We ran DFT (PBEsol) on LiBO2 (I-42d, No. 122) (temperature: 300) and found that its κ_L in the highest-conductivity direction (BTE, PBEsol, 300 K) is 35.06 W m-1 K-1, its PBEsol-BTE mean phonon thermal conductivity at 300 K neglecting phonon-isotope scattering is 33.78 W m-1 K-1, its 4ph share of the total scattering rate of heat-carrying phonons in a PBEsol phonon BTE calculation at 300 K is 4.0 %, its phonon mean free path at 50% cumulative lattice thermal conductivity at 300 K (BTE, PBEsol) is 67.8 nm, its a-axis lattice thermal conductivity at 300 K (BTE, PBEsol) is 31.54 W m-1 K-1 and its b-axis lattice thermal conductivity κ_lat at 300 K (PBEsol, phonon BTE) is 31.54 W m-1 K-1.